Calculated properties

PBEsol predicts that L12 Ni3Si (at 10 GPa) (remark: doubtful) has a density of states within about 0.2 eV of the Fermi energy of 0.430 states/eV per atom. LDA predicts that Ge4SnC3 in P3m1 (+0.5% biaxial strain in the (0001) plane) has a density of states within about 0.2 eV of the Fermi energy of 0.156 states/eV per atom, a strain energy per atom of 0.633 meV atom⁻¹ and an average in-plane stress (tensile positive) of 1.460 GPa. PBEsol gives tetragonal MnFeNi6 in P4/mmm a density of states within about 0.2 eV of the Fermi energy of 0.741 states/eV per atom, a spin polarisation near the Fermi level of -37.65 % and a highest spin moment of any atom of 3.200 μB. PBEsol predicts that cubic TiRh3 in Pm-3m has a density of states within about 0.2 eV of the Fermi energy of 0.877 states/eV per atom and a mean Fermi speed of 4.157 10⁵ m/s. optB88-vdW gives tetragonal Ti4NbN5 in I4/mmm (with the lattice vectors of Hf4NbN5) (remark: doubtful) a density of states within about 0.2 eV of the Fermi energy of 0.539 states/eV per atom. PBEsol gives trigonal HgSiBi2 in P3m1 (at 6 GPa) a density of states within about 0.2 eV of the Fermi energy of 0.474 states/eV per atom and a mean Fermi speed of 5.374 10⁵ m/s. r²SCAN predicts that monoclinic CoNiAl2 in P21 (at 9 GPa) has a density of states within about 0.2 eV of the Fermi energy of 0.702 states/eV per atom. LDA gives tetragonal Cs2AuF4 in I4/mmm ((001) plane strained biaxially by -1.2%) a density of states within about 0.2 eV of the Fermi energy of 0.382 states/eV per atom. PW91 predicts that Ti2InN MAX phase (at 3 GPa) has a density of states within about 0.2 eV of the Fermi energy of 0.537 states/eV per atom. PBE predicts that orthorhombic ordered NbAs0.5P0.5 in Imm2 (shear strain of +5.4% between the [100] and [010] directions) (remark: doubtful) has a density of states within about 0.2 eV of the Fermi energy of 0.189 states/eV per atom. PBE gives tetragonal BaIr2B2 in I4/mmm a density of states within about 0.2 eV of the Fermi energy of 0.255 states/eV per atom, a direction-averaged Drude plasma frequency of 3.146 eV, an in-plane Drude plasma frequency of 3.404 eV, a ħω_p,c of 2.551 eV, a direction-averaged ρλ of 27.09 10⁻¹⁶ Ω m² and a basal-plane ρλ of 23.15 10⁻¹⁶ Ω m². PBE gives cubic RuSi2 in Fm-3m a density of states within about 0.2 eV of the Fermi energy of 0.765 states/eV per atom and a mean Fermi speed of 5.575 10⁵ m/s. PBE predicts that PdAuSn8 in C222 has a density of states within about 0.2 eV of the Fermi energy of 0.384 states/eV per atom. WC gives NiSnH3 in Cmcm a density of states within about 0.2 eV of the Fermi energy of 0.139 states/eV per atom. revTPSS predicts that tetragonal ZnPbAl in P4mm (remark: doubtful) has a density of states within about 0.2 eV of the Fermi energy of 0.442 states/eV per atom and a mean Fermi speed of 10.01 10⁵ m/s. r²SCAN predicts that rhombohedral ZrTi2Nb2N5 in R3m (-2.4% strain applied along the [0001] axis) (remark: doubtful: the k-mesh, or the interpolation on it, may be too coarse) has a density of states within about 0.2 eV of the Fermi energy of 0.425 states/eV per atom.